{"compound": "Ga₄SnGe₃Se₄", "space_group": "Cm", "method": "r²SCAN+D3(BJ)", "remark": "doubtful: it includes the strain energy of another functional's geometry", "energy relative to the composition-weighted average of GaGeSe and GaSnSe in their R3̄m forms [meV/atom]": 1.961}
{"compound": "Ga2SnGeSe2", "space_group": "Cm", "method": "HSE06+D3(BJ)", "remark": "doubtful: it includes the strain energy of another functional's geometry", "energy relative to the composition-weighted average of GaGeSe and GaSnSe in their R3̄m forms [meV/atom]": -4.261}